Calculated properties

Ni3Si (space group Pm-3m), dissolved V, rich limits set by the pure elements or spontaneous vacancies, ignoring other compounds
functional: RPBE on r2SCAN geometries
remark: the same calculation in r2SCAN missed its lab check; this route is in doubt
equilibrium Ea for Ni-vacancy-assisted diffusion from the ground-state site, Ni-rich: 3.54 eV
Si-rich equilibrium activation enthalpy of diffusion via V_Ni, with its most stable site as the zero of energy: 1.65 eV